Simulation summary

the gas-phase reaction Ru(chd)(CO)3 → Ru(chd)(CO)2 + CO (chd: 1,3-cyclohexadiene) was studied in rev-vdW-DF2//PBE0-D3(BJ) (remark: the same calculation in ωB97M-V missed its lab check), where its reaction enthalpy at 298 K equals 174.7 kJ/mol.
The reaction Ta(NMe2)5 → Ta(NMe2)4* + NMe2* (Ta(NMe2)5 = pentakis(dimethylamido)tantalum) at a full inhibitor layer of butanethiol (bound by BuSH → C4H9S* + ½ H2; 6.1 per nm²), less one molecule per cell, on bare Cu(111) surface (cell footprint 1.48 nm², gas pressure set to 10 Pa) was studied in transition-state theory on rev-vdW-DF2//r2SCAN+rVV10 (remark: not checked against measurements; a product has no bond to the surface, and might desorb; a surface atom is drawn up, over an unknown barrier; an unconfirmed saddle; the product can fall back, so it assumes a further step that takes 1 s; with estimated vibrations), where its log10 of the net rate per site in s⁻¹, ignoring competing reactions (150 °C) equals -36.8, its log10 of the net rate per site in s⁻¹, ignoring competing reactions (250 °C) equals -32.7 and its log10 of the net rate per site in s⁻¹, ignoring competing reactions (350 °C) equals -29.8.
Within r2SCAN on HSE06 geometries, interstitial H next to interstitial O in monoclinic HfO2 (P21/c) (charge 0, spin 1/2, about C1 symmetry, nucleus: O with 1 H at 0.97 Å and 3 Hf at 2.26 to 2.38 Å, part of the defect, 2.02 Å from the atom with the most spin) (remark: this charge is never the stable one) is found to have a quadrupole coupling eQVzz/h of ¹⁷O of 4.56 MHz and a net spin on the atom (in its Voronoi cell) of 0.249 electrons.
Within r2SCAN, an O atom (bonded to 1 In, 1 Ga and 2 Zn; 3.22 Å from the defect) at an O vacancy holding one H (charge +1; as H on metal; the missing O was bonded to 1 In, 1 Ga and 1 Zn; nearest metals Ga at 1.7 Å, Zn at 2.1 Å, In at 2.3 Å, Zn at 2.8 Å and Zn at 3.0 Å) in glassy InGaZnO$_{4}$ (remark: such values missed their lab check; a learned potential made the glass) is found to have a quadrupole coupling C_Q of ¹⁷O of 1.79 MHz and a field-gradient asymmetry η of 0.34.
the reaction cyclo[CH(SiH2)CHCHCHCH]* → cyclo[CH(SiH)CHCHCHCH]* + H* on Si-terminated NiSi2(111) was studied in rev-vdW-DF2 (remark: this method missed its lab check; the saddle has no imaginary mode on a rigid slab; the barrier may be too low, as DFT didn't follow the whole path), where its activation barrier from the adsorbed reactant equals 0.91 eV.
Within r2SCAN, an In atom (bonded to 5 O; 3.74 Å from the defect) at an O vacancy holding two H (charge 0; as two H on metals; the missing O was bonded to 3 In; nearest metals In at 1.9 Å, In at 2.2 Å, In at 2.3 Å, Zn at 2.9 Å and Zn at 3.2 Å) in amorphous oxide with a metal composition of In:Ga:Zn = 4:2:3 (remark: not checked against measurements; a learned potential made the glass; with the core hole its sign may differ) is found to have an initial-state In 1s binding-energy shift (relative to its element's mean in the defect-free film) of 0.16 eV and an initial-state In 1s binding-energy shift (relative to the same atom without the defect) of -0.05 eV.
Within rev-vdW-DF2//r2SCAN+rVV10, the reaction OH(surface) + 1/2 F2(g) → F(surface) + 1/2 O2(g) + 1/2 H2(g) on rearranged configuration of the OH-covered amorphous SiO$_{2}$ surface after exchange of 2.8 OH groups per nm² for F (surface unit cell of 1.45 nm²) (remark: not checked against measurements; one patch of a glass that a learned potential made) is found to have a mean reaction energy (from zero up to this coverage) of -0.61 eV.
An O atom (bonded to O and Al of the surface) of adsorbed atomic O on Al$_{2}$O$_{3}$ (amorphous, 7.2 surface F per nm²) (coverage 0.90 × 10¹⁴ cm⁻²) was studied in r2SCAN+rVV10 (remark: one small patch, and a learned potential made the glass; the surface is metastable, as it has a lower form; a bond of the surface opens), where its bond length O-O (to the surface) equals 1.48 Å, its bond length O-Al (to the surface) equals 1.83 Å and its height above the adsorbate-free surface's top heavy atom equals -2.0 Å.
Within r2SCAN ΔSCF on r2SCAN+rVV10 geometries, a C atom (in C4H12N2Si; bonded to 3 H and N; C-N 1.46 Å; one of 2 alike) of reacted SiH2(NMe2)2 (split into C4H12N2Si (on O and Ru) and 2 × H (on Ru)) on Ru(0001) with a quarter monolayer of atomic oxygen adsorbed at hcp hollows in a (2×2) arrangement (coverage 0.99 × 10¹⁴ cm⁻²) (remark: not checked against measurements; other products may be lower) is found to have an initial-state part of the C 1s shift (relative to C bonded to 3 H and N in gaseous SiH2(NMe2)2, after adding the adsorbate-free surface's work function) of 0.78 eV.
O on As's site next to interstitial H in zinc-blende AlAs (F-43m) (charge 0, Cs symmetry, local vibrational mode: the 7th highest of 10 found about its light atoms, in a phonon gap) was studied in r2SCAN (remark: its lab check passed, but had no case like this; further local modes may be missing), where its isotope shift of the harmonic wavenumber (D in place of the defect's H) equals -3.7 cm-1, its harmonic H/D wavenumber ratio (D in place of the defect's H) equals 1.014 and its isotope shift of the harmonic wavenumber (¹⁸O in place of ¹⁶O at the defect's O) equals -5.3 cm-1.
The reaction Hf(HCOO)3* + F* + HCOOH(g) → Hf(HCOO)4* + HF(g) at a top Hf atom (originally bonded to already come out onto the surface, 6.3 Å from its site, and has 6 F) on F-terminated m-HfO$_{2}$(-111) (18.3 F nm⁻²) (rebuilt surface structure, A$_{cell}$ = 1.31 nm²) was studied in RPBE//r2SCAN+rVV10 (remark: not checked against measurements; the surface has many rebuilt forms, and lower ones may exist; the surface is metastable, as it has a lower form), where its reaction energy of the ligand's uptake equals 0.21 eV.
MoCl5 adsorbed on a full inhibitor layer of butanethiol (bound by BuSH + OH* → C4H9S* + H2O; 4.1 per nm²), less one molecule per cell, on amorphous MoO3 with 4.1 OH per nm² (a model of molybdenum's native oxide) (1.46 nm² cell) was studied in transition-state theory on HSE06-D3(BJ)//r2SCAN+rVV10 (remark: not checked against measurements; one patch of a glass that a learned potential made; with estimated vibrations), where its Arrhenius activation energy of molecular desorption (400 °C) equals 1.04 eV, its log10 of the rate constant of molecular desorption in s⁻¹ (250 °C) equals 7.8, its log10 of the rate constant of molecular desorption in s⁻¹ (400 °C) equals 10.0 and its log10 of the rate constant of molecular desorption in s⁻¹ (550 °C) equals 11.4.
cubic Laves phase TaBe$_{2}$ (DFT-r2SCAN optimised crystal structure) was studied in r2SCAN, where its mean Fermi velocity equals 4.02 ×10⁵ m/s.
Within RPBE on rescaled PBEsol geometries, the Pb (223) surface (Fm-3m) (vicinal to (111), no surface reconstruction) (remark: not checked against measurements) is found to have a surface energy of 0.23 J/m2. Measurements on Pb (Fm-3m) find a mean surface energy of 0.56 J/m² (generally measured just below melting point).
Within r2SCAN, an O atom (bonded to 3 In; 3.86 Å from the defect) at an O vacancy (charge 0; the missing O was bonded to 3 In; nearest metals In at 1.9 Å, In at 2.4 Å, In at 3.1 Å, In at 3.7 Å and In at 3.8 Å) in glassy In$_{2}$O$_{3}$ (remark: not checked against measurements; a learned potential made the glass; the structure isn't a minimum in HSE06; it may ionize in a larger cell; includes a lasting rearrangement of the glass; with the core hole its sign may differ) is found to have an initial-state O 1s binding-energy shift (relative to its element's mean in the defect-free film) of -0.33 eV and an initial-state O 1s binding-energy shift (relative to the same atom without the defect) of -0.31 eV.
A nitrogen-on-oxygen substitution in rutile SnO$_{2}$ (charge +3, spin 1, about C1 symmetry, nucleus: Sn with 6 O at 1.96 to 2.30 Å, 3.15 Å from the atom with the most spin) was studied in r2SCAN on HSE06 geometries (remark: this charge is never the stable one; the isotropic part lacks core polarization), where its isotropic ¹¹⁹Sn hyperfine coupling a equals -54.0 MHz and its axial ¹¹⁹Sn hyperfine coupling b (A∥ = a + 2b) equals -7.16 MHz.